Calculated properties

1. ordered NbAs₀.₅P₀.₅ in #8, -1.5% uniaxial strain parallel to [100]: DFT (r2SCAN) length of lattice vector a 11.91 Å, cell parameter along the b axis 3.399 Å, cell length c 10.25 Å, volumetric mass density 7.289 g/cm3, mean distance to the closest neighbouring atom 2.552 Å, minimum distance from Nb to its nearest neighbors 2.510 Å
2. Al2AsSb in P-4m2, -1% biaxial strain in the (001) plane: hybrid DFT (HSE06) calculated VBM–CBM gap 1.40 eV
3. MoReP2Cl2 in P-6m2, at 2 GPa: PBE+D3(BJ) calculated VBM–CBM gap 0.00 eV
4. PbTe in P63/mmc, -4.5% biaxial strain in the (0001) plane, other dimensions held: DFT-PBE E(ε) − E(0) 38.43 meV atom⁻¹, average of the two in-plane principal stresses (tension taken as positive) -4.143 GPa
5. HfNbTi₂O₈ in #8, (001) biaxial strain, ε = -0.75%: DFT-PBEsol (remark: doubtful) mean density of states in a window of roughly ±0.4 eV centred on E_F 0.341 states/eV per atom
6. ordered Ga₀.₅Al₀.₅N in #160, (11-20) biaxial strain, ε = +2%: DFT-PBEsol ε_zz (z normal to the (11-20) plane) -0.975 %
7. HfWO₅ in #51, external pressure of 5 GPa: PET-MAD-S 1.6 (machine-learned potential) lowest ω_opt(Γ) (< 0 if imaginary) -231.7 cm⁻¹
8. TaVO₅ in #6, external pressure of 3 GPa: DFT (LDA) length of lattice vector a 3.705 Å, cell parameter along the b axis 3.576 Å, cell length c 6.186 Å, volumetric mass density 6.393 g/cm3, mean distance to the closest neighbouring atom 1.811 Å, minimum distance from O to its nearest neighbors 1.679 Å
9. Pb₂SbNbO₆ in #25: rVV10 calculated direct band gap 1.206 eV
10. high-temperature hexagonal CsCuCl₃: MS2 total magnetic moment per atom 0.20 Bohr magnetons per atom
11. Ba2TiNbO6 in P4/mmm: PBEsol+U mean density of states in a window of roughly ±0.2 eV centred on E_F 0.196 states/eV per atom
12. tetragonal BaC₂: DFT-PBEsol atomic volume 22.3 Å³/atom
13. Ti₂IrCu in #11, in the unit cell of Ti₂CoCu: rev-vdW-DF2 mean density of states in a window of roughly ±0.2 eV centred on E_F 0.788 states/eV per atom
14. CoNiBr4, sheet, +2.25% biaxial strain in its plane: DFT (r2SCAN) VBM depth below vacuum 6.94 eV
15. MgHfSi in P63/mmc: DFT-PBE ΔH_f -0.16 eV/atom
16. ordered Hf₀.₅Zr₀.₅O₂ in #59, (001) biaxial strain, ε = +0.75%: PET-OMAD-S (machine-learned potential) atomic volume 11.1 Å³/atom